A15 Mo3Os(310) surface by DFT (r2SCAN) -> work function Φ 4.43 eV
CaMg4Zn(012) surface (space group Pmma, #51) by DFT-PBEsol -> work function Φ 3.57 eV
kesterite Ag2ZnGeS4 (space group I-4, #82) by DFT (r2SCAN) -> lattice thermal conductivity along the most conductive direction at 300 K (BTE, r2SCAN) 0.81 W m-1 K-1
CaPb3Te4 (space group Cmmm, #65) by r2SCAN+rVV10 -> mean atomic volume 33.8 Å3/atom